## thermal atomic layer deposition of Rh on Rh(111) using [RhCl(CO)2]2, O2 and NH3, pulsed in that order, doses: 10 Pa for 2 s then 100 Pa for 10 s then 100 Pa for 10 s, with 5 s purges
a mean-field microkinetic model on rev-vdW-DF2 (worse than guessing on published processes) results
remark: this model missed its lab check; depends on steps whose barriers are unknown; the model has no sink for the precursor's carbon, so any that stays limits growth; by-products leave only because the model's crowding weakens their binding; self-limited growth; growth may be false, as it's under a layer whose volatility is assumed
net Rh growth per cycle (200 °C): 0.42 atoms/nm²